Computed values

crystal; symmetry; theory; G [GPa]; Young's modulus of elasticity [GPa]; experiment
Ni₃Li₅N₃; P-62m, #189; DFT (r2SCAN); 51; 127; -
BiAgBr₄; P2/m, #10; r²SCAN+rVV10; 7; 19; -
Y₄GeS₃; R-3m, #166; DFT (r2SCAN); 53; 131; -
NiZr₂Ge; P2₁/m, #11; DFT (r2SCAN); 66; 171; -
AlScO₃ perovskite; -; DFT (r2SCAN); 132; 331; shear modulus 140 GPa (perovskite, isotropic aggregate value)
YZr5O12; P1; DFT (r2SCAN); 83; 218; -
Mg3BN3; P63/mmc; DFT (r2SCAN); 35.1; 94.8; -
Hg₃Gd; P6₃/mmc, #194; DFT (PBEsol); 18; 51; -
FeMn₃Si₄; R3, #146; DFT (r2SCAN); 113; 282; -
P₄O₆S₄; I-4c2, #120; r²SCAN+D4; 6; 15; -
Ag₄TeSe₂; P1, #1; DFT (r2SCAN); 10; 28; -
ZnLiNaS₂; P3m1, #156; DFT (r2SCAN); 27; 68; -
SnTiSb; Fddd, #70; DFT (r2SCAN); 53; 134; -
Sn₂MnLu; C2/m, #12; DFT (r2SCAN); 15; 43; -
Ti2Sn3O10; Cmm2; DFT (r2SCAN); 104.9; 271; -
Nb₃Sb₂Te₅; I-43m, #217; r²SCAN+D4; 72; 175; -
Zn₂Si₂As₃P; C2, #5; DFT (r2SCAN); 51; 127; -
BaPt2P3; P21/c; DFT (r2SCAN); 36; 95; -
Cu6MgO8; Fm-3m; DFT (r2SCAN); 40; 109; -
Ru₄Cu₃O₁₂; Im-3, #204; DFT (r2SCAN); 109; 284; -
BaMn2Ru4O11; P63mc; DFT (r2SCAN); 72; 188; -
Pt₃Ca₂O₈; R-3m, #166; DFT (r2SCAN); 47; 126; -
MnCo; Pm-3m; DFT (r2SCAN); 119; 300; -
CdBeSi₂P₄; I-4, #82; DFT (r2SCAN); 56; 139; -